Pt at the Ir position in YIrZn (Cmcm, No. 63) (substituted fraction x = 1/12) was studied in N12 (remark: doubtful: it includes the strain energy of another functional's geometry), where its energy of substitution equals -0.79 eV.
As substituting for S in a sheet of TaS2 (7.14% As) was studied in DFT (PBEsol) (remark: doubtful: the cells may differ in a second way, such as a distortion that only some of them made, so their differences needn't come from the stated change), where its WF equals 5.86 eV.
the LiLuTe₂ (11-20) surface (P-3m1, No. 164) (4.2 Å thick film) was studied in DFT (r2SCAN), where its E_vac − E_VBM equals 5.95 eV.
A neutral Sc vacancy in Mg2ScTaO6 (R3) (40-atom cell, from the pure elements) was studied in hybrid DFT (HSE06), where its ΔEf equals 13.89 eV.
A neutral missing Ca atom in Ca₂LaAlN (P4/mmm, No. 123) (30-atom supercell) was studied in TM, where its mean density of states in a window of roughly ±0.4 eV centred on EF equals 0.768 states/eV per atom.
Within DFT (r2SCAN), Zr at the Ta position (next to 4 Ta and 4 W) in Ta₄W₃ (R-3m, No. 166) (substituted fraction x = 1/16) is found to have an energy of substitution of 0.81 eV.
Within DFT (r2SCAN), Al at the Ni position (next to 1 Co and 11 Ni) in CoNi₈ (I4/mmm, No. 139) (substituted fraction x = 1/24) is found to have a mean density of states in a window of roughly ±0.4 eV centred on EF of 1.036 states/eV per atom, an electron spin polarization in an energy window around EF of -70.65 %, a total spin moment per cell of 21.18 μB and a largest atomic spin magnetic moment of 2.057 μB.
Within DFT (r2SCAN), a neutral O vacancy (site 1 of 3) in AgGaSe2O8 (C2/m) (48-atom cell) is found to have a calculated largest Eg near the Fermi energy of 1.806 eV and a calculated energy gap between occupied and unoccupied states of 1.806 eV.